| Formula | Symmetry | Functional | Remark | Conduction-band effective mass [m₀] |
|---|---|---|---|---|
| Rb₂AuBr | P4/mmm, No. 123 | BEEF-vdW | doubtful | 0.36 |
| RbLi2Sb | Fm-3m | HSE12 | - | 0.40 |